[HSE06] Mg4GeSe5 [I4/m]: softest optical mode frequency at q = 0 (negative if unstable) = -67.37 cm^-1
[PBEsol] Y2IrPdC [P4/mmm]: softest optical mode frequency at q = 0 (negative if unstable) = 28.06 cm^-1
[PET-OMAD-S (machine-learned potential)] K2ZnGeCl6 [R3], -1.5% biaxial strain parallel to (10-10): softest optical mode frequency at q = 0 (negative if unstable) = 39.36 cm^-1
[HSE06] CaPdGa2Sn [I4mm], on the lattice of CaPdGa2Ge: softest optical mode frequency at q = 0 (negative if unstable) = 81.60 cm^-1
[PBEsol] Ni2Ge [P6_3/mmc], +1% biaxial strain parallel to (0001): softest optical mode frequency at q = 0 (negative if unstable) = 86.62 cm^-1
[PBEsol] Ni2AuIn3 [Cmmm]: softest optical mode frequency at q = 0 (negative if unstable) = 61.26 cm^-1, electron-phonon coupling constant λ = 0.268, mean free path of electrons at 300 K = 11.26 nm
[r2SCAN] Pb5Te3SSe [Cm]: softest optical mode frequency at q = 0 (negative if unstable) = 24.50 cm^-1
[PBEsol] BeCd2O3 [Imm2], -2.4% (001) biaxial strain, out-of-plane dimension fixed: softest optical mode frequency at q = 0 (negative if unstable) = 53.04 cm^-1
[PET-OMat-S+D3(BJ) (machine-learned potential)] SiF4 [I-43m], external pressure of 6 GPa: softest optical mode frequency at q = 0 (negative if unstable) = 202.3 cm^-1
[r²SCAN+D4] CsHgInCl6 [P312]: softest optical mode frequency at q = 0 (negative if unstable) = 36.29 cm^-1, mean high-frequency relative permittivity = 2.760, n_avg (long-wavelength limit, mean over directions) = 1.661, birefringence Δn (n_e − n_o) = -0.129
[PBEsol] HfZr2CN2 [I4mm]: softest optical mode frequency at q = 0 (negative if unstable) = 147.7 cm^-1, phonon-limited basal-plane resistivity at 300 K = 10.87 μΩ·cm, c-axis ρ_e-ph at 300 K = 18.73 μΩ·cm, electron-phonon coupling constant λ = 0.454, mean free path of electrons at 300 K = 8.925 nm
[PBEsol] CrB4 [Immm], under uniaxial strain of +1.6% in the [100] direction: softest optical mode frequency at q = 0 (negative if unstable) = 400.3 cm^-1